Computed values

orthorhombic iron cobalt germanide (FeCoGe4) (No. 65) / r2SCAN / ρ_calc 6.76 g/cm³ / energy relative to competing phases 191 meV/atom / cohesive energy per atom 4.04 eV atom⁻¹ / D(EF) 0.20 per eV per atom